CdClI (Cm), Cm site ordering, fraction of unlike pairs = 50% / RPA@r²SCAN / relative energy E_rel (reference: C2/m ordering): 33.19 meV per atom